monoclinic CaCu₂SeS (space group C2/m, No. 12) was studied in PBEsol+U (remark: doubtful: it includes the strain energy of another functional's geometry), where its energy of mixing from CaCu2S2 and CaCu2Se2 in the P-3m1 structure equals 4.959 meV/atom.